Computed values

Cd1 Hg1 S3 Se1 Zn2 (Amm2) by HSE06 → maximum phonon frequency at Γ (simulation cell) 302.1 cm-1, energy relative to the composition-weighted average of Cd3HgS3Se and Zn3HgS3Se in their Amm2 forms 10.01 meV atom⁻¹
Al1 B1 Ga1 Sb3 (Imm2) by r²SCAN → maximum phonon frequency at Γ (simulation cell) 506.7 cm-1
Ba8 O1 P4 S1 (C2/m) by MACE-MPA-0 (machine-learned potential) → maximum phonon frequency at Γ (simulation cell) 296.9 cm-1
Li2 O2 Sr1 (P-3m1) by r²SCAN → maximum phonon frequency at Γ (simulation cell) 586.1 cm-1
BaPdGe3 (Fmm2) by PET-OMat-S (machine-learned potential) → maximum phonon frequency at Γ (simulation cell) 200.8 cm-1
tetragonal SrSnO3 by PBEsol+U → maximum phonon frequency at Γ (simulation cell) 729.2 cm-1
As3 Ba4 P1 Zn2 (Cm) by r²SCAN → maximum phonon frequency at Γ (simulation cell) 246.2 cm-1, energy relative to the composition-weighted average of Ba2ZnAs2 and Ba2ZnP2 in their Ibam forms 1.507 meV atom⁻¹
KRbLi2Te2 (P4mm) by r2SCAN+D4 → maximum phonon frequency at Γ (simulation cell) 327.5 cm-1
wurtzite BP (P63mc) by HSE06 → maximum phonon frequency at Γ (simulation cell) 839.0 cm-1
Cs2PtSTe (Imm2) by r²SCAN → maximum phonon frequency at Γ (simulation cell) 294.4 cm-1
Cd1 La1 Mg1 Sc1 (Imm2) by MACE-MPA-0 (machine-learned potential) → maximum phonon frequency at Γ (simulation cell) 201.6 cm-1
B1 Cl2 K1 Mg1 O3 Zn1 (R3) by HSE06 → maximum phonon frequency at Γ (simulation cell) 1290 cm-1, energy relative to the composition-weighted average of KZn2BO3Cl2 and KMg2BO3Cl2 in their R32 forms -1.649 meV atom⁻¹
Al1 Br2 Cl4 Lu1 (P1) by HSE06+D3 → maximum phonon frequency at Γ (simulation cell) 358.7 cm-1, energy relative to the composition-weighted average of LuAlCl6 and LuAlBr6 in their C2 forms 2.137 meV atom⁻¹
Cd3 Te4 Zn1 (Amm2) by PBEsol → maximum phonon frequency at Γ (simulation cell) 172.6 cm-1, energy relative to the composition-weighted average of ZnTe and CdTe in their P42/mnm forms 9.620 meV atom⁻¹
Cu4 O1 Se1 (P-43m) by HSE06 → maximum phonon frequency at Γ (simulation cell) 579.6 cm-1
In4PN3 (P-43m) by r²SCAN → maximum phonon frequency at Γ (simulation cell) 499.5 cm-1, energy relative to the composition-weighted average of InP and InN in their F-43m forms 131.2 meV atom⁻¹